LiBaFeF6 in P312, No. 149 was studied in r2SCAN + SOC, where its magnetic anisotropy constant equals 0.0099 MJ/m³ and its magnetic anisotropy energy equals 0.0082 meV per magnetic atom.

Hf5ZrFe4 in P4/mmm, No. 123 was studied in r2SCAN + SOC, where its magnetic anisotropy constant equals 0.047 MJ/m³ and its magnetic anisotropy energy equals 0.013 meV per magnetic atom.

BiGaCrO6 in P42nm, No. 102 was studied in r2SCAN + SOC, where its magnetic anisotropy constant equals -0.012 MJ/m³ and its magnetic anisotropy energy equals -0.0075 meV per magnetic atom.

Mn(N2H4)(SO4) in Pccn, No. 56 was studied in r2SCAN + SOC, where its magnetic anisotropy constant equals 0.0029 MJ/m³ and its magnetic anisotropy energy equals 0.0020 meV per magnetic atom.

Co2PdRhSe6 in R3, No. 146 was studied in r2SCAN + SOC, where its magnetic anisotropy constant equals 0.61 MJ/m³ and its magnetic anisotropy energy equals 0.35 meV per magnetic atom.

Within r2SCAN + SOC, SrMnCuAs2 in I-4m2 is found to have a magnetic anisotropy constant of -0.048 MJ/m³ and a magnetic anisotropy energy of -0.031 meV per magnetic atom.

Within r2SCAN + SOC, molybdenum iron boride in P4/mbm, No. 127 is found to have a magnetic anisotropy constant of 0.59 MJ/m³ and a magnetic anisotropy energy of 0.19 meV per magnetic atom.

In experiments on Y2Fe14B (P42/mnm), the magnetic anisotropy constant is 1.1 MJ/m³ (300 K, K1). Y2Fe14B in P42/mnm was studied in r2SCAN + SOC, where its magnetic anisotropy constant equals 0.12 MJ/m³, its magnetic anisotropy energy equals 0.012 meV per magnetic atom, its magnetic anisotropy field equals 0.17 T, its magnetic hardness parameter equals 0.23 and its bound on the energy product equals 210 kJ/m³.

Mn4ZnAlC2 in P-6m2, No. 187 was studied in r2SCAN + SOC, where its magnetic anisotropy constant equals 0.38 MJ/m³ and its magnetic anisotropy energy equals 0.054 meV per magnetic atom.

Within r2SCAN + SOC, Ti2FePt2CuAl2 in P-4m2, No. 115 is found to have a magnetic anisotropy constant of -0.22 MJ/m³ and a magnetic anisotropy energy of -0.16 meV per magnetic atom.

SrFe2P4 in I4/mmm, No. 139 was studied in r2SCAN + SOC, where its magnetic anisotropy constant equals 0.056 MJ/m³ and its magnetic anisotropy energy equals 0.021 meV per magnetic atom.

Within r2SCAN + SOC, ScCr2S4 in Imma is found to have a magnetic anisotropy constant of 0.071 MJ/m³, a magnetic anisotropy energy of 0.029 meV per magnetic atom, a magnetic anisotropy field of 0.28 T, a magnetic hardness parameter of 0.48 and a bound on the energy product of 78 kJ/m³.

Ti3VGa2 in Cmmm, No. 65 was studied in r2SCAN + SOC, where its magnetic anisotropy constant equals 0.023 MJ/m³ and its magnetic anisotropy energy equals 0.013 meV per magnetic atom.

Within r2SCAN + SOC, TiVO3 in R-3, No. 148 is found to have a magnetic anisotropy constant of 0.027 MJ/m³ and a magnetic anisotropy energy of 0.0089 meV per magnetic atom.

Within r2SCAN + SOC, Sc3Fe4P4 in Immm, No. 71 is found to have a magnetic anisotropy constant of 0.13 MJ/m³ and a magnetic anisotropy energy of 0.031 meV per magnetic atom.

Within r2SCAN + SOC, CoIr5 in P-62m is found to have a magnetic anisotropy constant of 4.07 MJ/m³ and a magnetic anisotropy energy of 2.1 meV per magnetic atom.

Li5VCl8 in Cmmm, No. 65 was studied in r2SCAN + SOC, where its magnetic anisotropy constant equals 0.0008 MJ/m³ and its magnetic anisotropy energy equals 0.0013 meV per magnetic atom.

Within r2SCAN + SOC, Ti2Mn3Si in P63/mmc, No. 194 is found to have a magnetic anisotropy constant of 0.042 MJ/m³ and a magnetic anisotropy energy of 0.0070 meV per magnetic atom.

Within r2SCAN + SOC, C14H14MnN10 in P-1, No. 2 is found to have a magnetic anisotropy constant of 0.0021 MJ/m³ and a magnetic anisotropy energy of 0.0049 meV per magnetic atom.

Within r2SCAN + SOC, TaNbCrMn in P4mm is found to have a magnetic anisotropy constant of -0.049 MJ/m³ and a magnetic anisotropy energy of -0.018 meV per magnetic atom.

Within r2SCAN + SOC, MnNi3Al4 in P4/mmm is found to have a magnetic anisotropy constant of 0.17 MJ/m³ and a magnetic anisotropy energy of 0.10 meV per magnetic atom.

Within r2SCAN + SOC, La2Mg4FePt in Amm2 is found to have a magnetic anisotropy constant of 0.57 MJ/m³ and a magnetic anisotropy energy of 0.67 meV per magnetic atom.

Within r2SCAN + SOC, Mn6Co5Zn in Cmmm is found to have a magnetic anisotropy constant of 0.16 MJ/m³, a magnetic anisotropy energy of 0.013 meV per magnetic atom, a magnetic anisotropy field of 0.19 T, a magnetic hardness parameter of 0.21 and a bound on the energy product of 292 kJ/m³.

Ti3Mn4Al in P4/mmm, No. 123 was studied in r2SCAN + SOC, where its magnetic anisotropy constant equals -0.31 MJ/m³ and its magnetic anisotropy energy equals -0.055 meV per magnetic atom.